DFT results

At the B3LYP-D4/C-PCM level, the first intermediate in the aqueous cleavage of the Ge-O bond of Ge(OH)3-OSiH3 (a cluster model of SiGe's oxide) by oxalic acid (3 further explicit waters, etchant at 1 mol/L, associative path; at this point: adduct) shows a germanium–oxygen separation along the bond to the leaving group of 1.818 angstrom.

According to r2SCAN molecular dynamics, the recoil ejection of Ni from the surface of NiAl(110) surface without adsorbates (surface-normal outward recoil, Ni with 4 Ni-Ni / 6 Ni-Al bonds to the surface, 0.17 Å below the topmost atom, lateral cell 0.92 nm², 0 K) (remark: not checked against measurements) has a recoil energy threshold of 6.06 eV and a ratio of the threshold recoil energy Tth to the fixed-atom removal energy E_rem of 1.02.